Within r2SCAN, tetragonal SrRhPdSn2 (space group P4/nmm, no. 129) is found to have a heat of formation of -0.72 eV per atom.
Within r2SCAN, orthorhombic V6Cr5Co (space group Immm, no. 71) is found to have a heat of formation of -0.02 eV per atom.
Within r2SCAN, cubic Ba2PdAu (space group Fm-3m, no. 225) is found to have a heat of formation of -0.65 eV per atom.
La2ZnAs4 (space group P-4m2) was studied in r2SCAN, where its heat of formation equals -1.08 eV per atom.
Within r2SCAN, Sc5CoNi2In2 (space group P4/mbm) is found to have a heat of formation of -0.41 eV per atom.
monoclinic Sr2BiAmO6 (space group P21/c, no. 14) was studied in r2SCAN, where its heat of formation equals -2.54 eV per atom.
tetragonal NaIn4I5 (space group I4/m, no. 87) was studied in r²SCAN+rVV10, where its heat of formation equals -0.66 eV per atom.
monoclinic Tl2WBr4Cl2 (space group C2/m, no. 12) was studied in r²SCAN+U+rVV10, where its heat of formation equals -0.93 eV per atom.
Within r²SCAN+U, NiAlF5 (space group Immm) is found to have a heat of formation of -3.14 eV per atom.
CsKGeSeS2 (space group C2/m) was studied in r²SCAN+rVV10, where its heat of formation equals -1.11 eV per atom.
Within r2SCAN, tetragonal Sc5Pt2Sb (space group I4/mcm, no. 140) is found to have a heat of formation of -1.04 eV per atom.
Within r2SCAN, cubic LaSc7 (space group Fm-3m, no. 225) is found to have a heat of formation of 0.10 eV per atom.